Calculated properties

SiMe4 adsorbed on bare Al(111), coverage 0.91 per nm², intact by vdW-DF2 (remark: the same calculation in r2SCAN+rVV10 missed its lab check) => adsorption energy (negative if bound) -0.35 eV
Sr- and Ta-codoped o-HfO2 (Pca2₁), Sr at 6.25% and Ta at 12.5% of the cation sublattice, no applied stress, random alloy modelled by one Hf26Ta4Sr2O64 SQS, single-domain, axis convention: 1 the longest axis, 3 parallel to P on the fluorite-referenced branch by r2SCAN (remark: not checked against measurements) => piezoelectric constant e33 -1.20 C/m², piezoelectric constant e31 -2.58 C/m², piezoelectric constant e32 -1.73 C/m², piezoelectric constant e15 -0.29 C/m², piezoelectric constant e24 0.77 C/m²
InF3(01-12) slab, ligand transfer F* + BBr3 → Br* + BFBr2, which hands Br to a top In atom (originally bonded to 6 F), 1.17 nm² slab cell by HSE06-D3(BJ)//r²SCAN+rVV10 (remark: not checked against measurements) => energy of the most strongly bound state found (relative to the separated reactants) -2.77 eV, reaction energy (from the most strongly bound state found to the separated products) 1.50 eV
bixbyite Y2O3, Y monovacancy next to a Zr substitutional on Y, charge -1, spin 1/2, on the Y site with 6 O at a mean 2.28 Å and the Y site with 6 O at a mean 2.28 Å, about C1 symmetry, nucleus: Y with 6 O at 2.20 to 2.37 Å, 2.28 Å from the atom with the most spin by HSE06 (remark: this charge is never the stable one) => net spin on the atom (in its Voronoi cell) -0.009 electrons, net s spin on the atom (in its PAW sphere) -0.002 electrons, net p spin on the atom (in its PAW sphere) -0.005 electrons, net d spin on the atom (in its PAW sphere) -0.011 electrons, net f spin on the atom (in its PAW sphere) 0.001 electrons
an O vacancy with added H near the interface of amorphous HfO2 on amorphous Al2O3, 1.9 Å into the amorphous HfO2 from interface 1 by r2SCAN (remark: one site in one model; the same calculation in HSE06 missed its lab check) => transition level above valence band of amorphous HfO2 (+1/-1) 3.48 eV
Si dangling bond with three Si back-bonds in the near-interface region of Si(001) covered by HfO2, 0.7 Å into the Si from interface 2, the lower (001) face of Si against HfO2, total charge 0, reaction: Si-Cl + H2O → Si-OH + HCl by HISS (remark: one path at one site in one model; an end point may not be fully relaxed; not checked against measurements) => forward barrier 1.01 eV
initially bare monoclinic WO3(001), after replacing 3.7 O per nm² by S, 1.08 nm² cell by r²SCAN+rVV10 (remark: from a provisional projection) => mean ICOHP of the intact back bonds to O before the modification (surface W bonded to 1 S of the added atoms) -5.45 eV, mean ICOHP of the intact back bonds to O after the modification (surface W bonded to 1 S of the added atoms) -5.48 eV
Si–O bond scission in Si(OH)F2-OSiH3, a molecular model of SiO2, via acidic hydrolysis with H3O⁺ in water, explicit solvation by 2 further H2O, 1 mol dm⁻³ etchant, by an associative mechanism by ωB97M-V/SMD//B3LYP-D4 (remark: this method missed its lab check; probably too high, as the hydronium must stay beside the bond) => Gibbs energy barrier at 25 °C (largest rise from the reactants or any minimum reached first) 76.6 kJ/mol, log10 of the Eyring rate per bond in s⁻¹ (25 °C, 1 mol/L of etchant) -0.6, log10 of the second-order Eyring rate constant per bond in L mol⁻¹ s⁻¹ (25 °C, dilute limit) -0.6
germanium interstitial (Ge_i) in the vicinity of the interface between HfO2/SiO2 and Si0.75Ge0.25(001) coherently strained to silicon, 0.3 Å into the Si0.75Ge0.25 from interface 4, the lower (001) face of Si0.75Ge0.25 against SiO2, bonded to 3 Ge + 2 Si at charge +2, bonded to 1 Ge + 1 H + 1 Si at charge -1 by HSE06 (remark: one site in one model; one charge is only metastable; the defect moves or rebonds away from this site; this method missed its lab check; includes rebonding) => vertical level above valence band of Si0.75Ge0.25 (charge -1 to 0) 1.00 eV, relaxation energy after the vertical transition (charge -1 to 0) 0.45 eV, mass-weighted displacement ΔQ between the charge states (0/-1) 10.4 amu^½ Å
hydroxylated bixbyite In2O3(111), with 3.4 bridging OH per nm², reaction O-H* + Sn(OMe)4 → O-Sn(OMe)3* + MeOH (first ligand exchange), 1.78 nm² cell by HSE06-D3(BJ)//r²SCAN+rVV10 (remark: r2SCAN+rVV10 missed its lab check on barriers; a lower path may exist; the saddle may be that of another motion) => activation barrier (from the adsorbed state) 1.26 eV, transition-state energy (relative to the separated reactants) -2.18 eV, reverse barrier (from the adsorbed products) 0.23 eV, overall barrier (largest rise from any state to a later one, desorption included) 1.65 eV
gas-phase dissociation Co(CO)(NO)(py)⁺ → Co(NO)(py) + CO⁺, py: pyridine by ωB97M-V//ωB97X-D3(BJ) (remark: not checked against measurements; the double hybrid and the other functionals disagree; spin-contaminated) => dissociation energy at 0 K 9.24 eV
Mn substituting for Cu at the coincidence interface of Al-terminated θ-CuAl2(001) with Ti(0001), one solute atom per 1.08 nm², matched at 3:15 surface cells, rotated by 15°, Ti strained by 0.1% and -3.6% by RPBE (remark: the same calculation in r2SCAN missed its lab check; an idealized interface, with no sites tried inside the Ti; the partner has distorted; the interface was relaxed in a higher electronic state; the conductor would break within itself first; the fracture surfaces are metastable) => Rice-Wang change in the work of separation per solute atom (negative if embrittling) (solute on the CuAl2 fracture surface) -0.05 eV
a-InGaZnO (In:Ga:Zn = 2:1:2), O atom (bonded to 1 In, 1 Ga and 2 Zn at 1.83 to 2.32 Å), quenched sample no. 7, free of defects by r2SCAN (remark: such values missed their lab check; a learned potential made the glass) => quadrupole coupling C_Q of ¹⁷O -3.83 MHz, field-gradient asymmetry η 0.52
a-InZnO (In:Zn = 1:2), In atom (bonded to 6 O; to 5 O without the defect; 3.63 Å from the defect) at an O vacancy (charge +2; the missing O was bonded to 5 Zn; nearest metals Zn at 2.0 Å, Zn at 2.1 Å, Zn at 2.1 Å, Zn at 2.5 Å and Zn at 2.5 Å) by HSE06 on r²SCAN geometries (remark: such values missed their lab check, which had only other elements; a learned potential made the glass; includes a lasting rearrangement of the glass) => quadrupole coupling C_Q of ¹¹⁵In -108 MHz
H filling a single Ni vacancy 3.8 Å beneath the δ-Ni2Si(100) surface with Ni termination, b < a < c, H relaxed to the side of the vacancy, includes forming the vacancy by rev-vdW-DF2 (remark: this method missed its lab check on pure metals; the clean slab may be magnetic) => substitution energy (H taken from gaseous ½ H2, Ni returned to ferromagnetic solid Ni) 1.76 eV
a-InZnO (In:Zn = 1:1), O atom (bonded to 3 In and 2 Zn; to 3 In and 1 Zn without the defect; 3.11 Å from the defect) at interstitial H (charge -1; as H on metal; nearest metals Zn at 1.7 Å, Zn at 1.7 Å, Zn at 2.1 Å, In at 3.4 Å and Zn at 3.5 Å) by r2SCAN (remark: such values missed their lab check; a learned potential made the glass; usually not the lowest form at this charge; includes a lasting rearrangement of the glass) => quadrupole coupling C_Q of ¹⁷O 2.08 MHz, field-gradient asymmetry η 0.54
zinc-blende GaP (F-43m, No. 216), Cu substitutional on Ga, defect charge 0, total spin 1, approximate point group C3v by r²SCAN on HSE06 geometries (remark: sensitive to the k-mesh) => net spin on all the Cu atoms 0.37 electrons, net spin on all the Ga atoms 0.18 electrons, net spin on all the P atoms 1.45 electrons
fluorinated m-HfO2(001) [7.6 bridging F nm⁻², 5.7 O nm⁻² → 2 F each], reaction O(surface) + 2 HF(g) → 2 F(surface) + H2O(g), 1.05 nm² slab cell by HSE06//r²SCAN+rVV10 (remark: not checked against measurements; the starting surface has a lower form) => mean reaction energy (from zero up to this coverage) -1.23 eV, mean reaction energy (from 3.8 per nm² up to this coverage) -0.55 eV
Ca-Ti co-doped h-BN-like AlN (16.7% Ca, 16.7% Ti of cation sites), constrained to be planar, epitaxial constraint: wurtzite-phase (0001), biaxial strain +1%, single quasirandom configuration, Al32Ca8Ti8N48 by LDA (remark: not checked against measurements) => energy relative to the wurtzite film 222.0 meV per formula unit
amorphous TiSi2O6, one CO2 molecule, at one cell's bottleneck, in a ring of 1 Ti, 7 Si and 8 O atoms, centred 1.98 Å from the nearest atom of the undisturbed glass, closest contact C to O 2.42 Å by PBE0-D3(BJ) on r²SCAN+rVV10 geometries (remark: not checked against measurements; a learned potential made the glass; for the intact gas, which may also react with the glass) => barrier to permeation (highest point of the easiest path through the glass, relative to the free gas) 1.13 eV, barrier to diffusion (highest point of the easiest path through the glass, relative to the lowest site) 1.52 eV
Mg_Al near the a-Al2O3/a-InGa3Zn2O8 interface, 0.0 Å deep in the a-InGa3Zn2O8 layer measured from interface 1, bonded to 5 O by HSE06 (remark: one site in one model) => net spin moment (charge state 0) 1 μB, length of the Mg atom's shortest bond, to O (charge state 0) 1.870 Å, intrinsic atomic orbital (IAO) charge of the Mg atom (charge state 0) 1.70 e, largest Hirshfeld spin of one atom, on O (charge state 0) 0.49 μB
a-InGaZnO (In:Ga:Zn = 1:3:2), Ga atom (bonded to 4 O; 3.78 Å from the defect) at interstitial H (charge -1; as H on metal; nearest metals Zn at 1.6 Å, Ga at 1.9 Å, Ga at 2.7 Å, Zn at 2.7 Å and Zn at 3.6 Å) by r2SCAN (remark: such values missed their lab check; a learned potential made the glass; usually not the lowest form at this charge) => quadrupole coupling C_Q of ⁷¹Ga 6.7 MHz, field-gradient asymmetry η 0.85
surface step HCl_ads → Cl_ads + H_ads on CoSi2(111) (Si-terminated) with 5.4 N per nm² preadsorbed, slab cell with a surface area of 1.12 nm² by harmonic transition-state theory on RPBE//rev-vdW-DF2 (remark: the surface itself rearranges; the layer rearranges into a lower form than its reference; an adsorbed state may be short-lived; only a state on top of the layer, and a chemisorbed one may have been missed; counts from the reactant's rearranged layer; may include a further rebuilding of the surface; the layer is metastable) => log10 of the forward rate constant in s⁻¹ (200 °C) 9.3, log10 of the forward rate constant in s⁻¹ (300 °C) 9.8, log10 of the forward rate constant in s⁻¹ (400 °C) 10.1
CH3C(CH2)(CH3)N* → CH3C(CH2)CH3* + N* on Mo(110) precovered with 23.2 B/nm², slab cell with a surface area of 1.12 nm² by r²SCAN+rVV10//rev-vdW-DF2 (remark: the same calculation in rev-vdW-DF2 missed its lab check on clean surfaces' barriers) => activation barrier from the adsorbed reactant 1.20 eV, reverse activation barrier from the separately adsorbed products 1.48 eV, energy of the transition state less that on the clean surface, both relative to the gas 1.17 eV
a-InGaZnO (In:Ga:Zn = 1:2:1), O atom (bonded to 2 In and 1 Zn; 2.95 Å from the defect) at an O vacancy holding two H (charge +2; as one H on metal and a hydroxyl; the missing O was bonded to 2 In, 1 Ga and 1 Zn; nearest metals Zn at 2.0 Å, In at 2.2 Å, In at 2.3 Å, Ga at 2.5 Å and In at 3.4 Å) by HSE06 on r²SCAN geometries (remark: such values missed their lab check; a learned potential made the glass) => quadrupole coupling C_Q of ¹⁷O 5.05 MHz
corundum (Al2O3), Zn substitutional on Al next to a Ca substitutional on Al, ground-state configuration in each charge state by HSE06 (remark: the supercell may bias an open shell's anisotropy; not checked against measurements) => transition level above the valence band top at a hydrostatic volume change of -1.5% (0/-1) 1.273 eV, transition level above the valence band top at a hydrostatic volume change of +1.5% (0/-1) 1.329 eV, transition level above the valence band top at -2% biaxial strain in the (001) plane (0/-1) 1.284 eV, transition level above the valence band top at +2% biaxial strain in the (001) plane (0/-1) 1.140 eV, transition level above the valence band top at -1% strain under uniaxial stress along [100] in the most favourable orientation (0/-1) 1.304 eV, transition level above the valence band top at +1% strain under uniaxial stress along [100] in the most favourable orientation (0/-1) 1.290 eV
HfSiO4 (I4_1/amd, No. 141), interstitial H atom next to an Al substitutional on Si, charge -1, spin 1/2, about C1 symmetry, nucleus: O with 1 Si at 1.64 Å and 2 Hf at 2.10 to 2.32 Å, 1.92 Å from the atom with the most spin by HSE06 (remark: this charge is never the stable one) => isotropic ¹⁷O hyperfine coupling a -57.2 MHz, axial ¹⁷O hyperfine coupling b (A∥ = a + 2b) -20.7 MHz, quadrupole coupling eQVzz/h of ¹⁷O -2.74 MHz, field-gradient asymmetry η 0.54, net spin on the atom (in its Voronoi cell) 0.116 electrons, net s spin on the atom (in its PAW sphere) 0.007 electrons
BaSnO3 (Pm-3m, No. 221), cubic perovskite, uniaxial tension along [100], lateral stresses relaxed by r2SCAN (remark: past the first instability in r2SCAN) => distance between the Sn-O neighbours that the load stretches most (at 7.5% tensile strain) 2.222 Å, distance between the Sn-O neighbours that the load stretches most (at 10% tensile strain) 2.273 Å, distance between the Sn-O neighbours that the load stretches most (at 12.5% tensile strain) 2.325 Å, distance between the Sn-O neighbours that the load stretches most (at 15% tensile strain) 2.376 Å, distance between the Sn-O neighbours that the load stretches most (at 17.5% tensile strain) 2.428 Å, distance between the Sn-O neighbours that the load stretches most (at 20% tensile strain) 2.480 Å
MoSi2 (I4/mmm, No. 139), complex of one Si atom on an Mo site and one Mo vacancy by PBEsol (remark: the same calculation in r2SCAN missed its lab check on diffusion in compounds; may not be converged with the cell's size) => effective formation energy (stoichiometric crystal at 300 °C) 5.81 eV
Br-doped 2H-WSe2 (P63/mmc) with 1.56% of Se sites substituted (5.0×10²⁰ cm⁻³), neutral dopants periodically arranged in the layered bulk, cell fixed to the undoped r2SCAN+rVV10 one, spin-orbit interaction omitted by r²SCAN on r²SCAN+rVV10 geometries (remark: not checked against measurements; one dopant per cell can't show mixed charge states) => number of free electrons per dopant 1
argutite (GeO2), Er substitutional on Ge by DD-RSH-CAM (remark: a charge may not be stable; this method missed its lab check on levels) => zero phonon line (electron capture at charge 0) 3.71 eV, relaxation energy (electron capture at charge 0) 1.59 eV, mean phonon energy (electron capture at charge 0) 59 meV, lower bound on the Huang Rhys factor (electron capture at charge 0) 26.8, classical barrier to nonradiative capture (electron capture at charge 0) 0.71 eV, emission peak if radiative (electron capture at charge 0) 2.12 eV
T-phase (P42/nmc) Hf0.5Zr0.5O2 (001) film with 5 layers of metal ions and vacuum on both sides, clean slab, Hf and Zr on alternating planes, indexed to a 3.6 × 3.6 × 5.2 Å bulk cell by LDA on r²SCAN+rVV10 geometries (remark: not checked against measurements; it may have no barrier to the lower form; only metastable) => surface energy (mean of both faces) 1.70 J/m², energy relative to the bulk monoclinic (P21/c) phase 626.8 meV per cation, magnitude of the difference between its faces' vacuum levels 0.01 eV